Simulation summary

Formula & System & Functional & Remark & Result \\
\hline
Sb at the symmetric Σ7 [-111] tilt grain boundary on the (321) plane in bcc Mo & 1 solute atom per 0.93 nm² & r2SCAN & not checked against measurements & free-surface segregation energy from a substitutional site in bulk Mo (negative if bound) (solute left where the cleavage finds it) -2.43 eV \\
Zn at the coincidence interface of Mo(110) with N-terminated TiN(111) & one solute atom per 0.98 nm², matched at 14:13 surface cells, rotated by 0.8°, TiN strained by 0.2% and -2.7% & r2SCAN & not checked against measurements; an idealized interface, with no sites tried inside the TiN; the fracture surfaces are metastable & free-surface segregation energy from a substitutional site in bulk Mo (negative if bound) (solute on the Mo fracture surface) -1.58 eV \\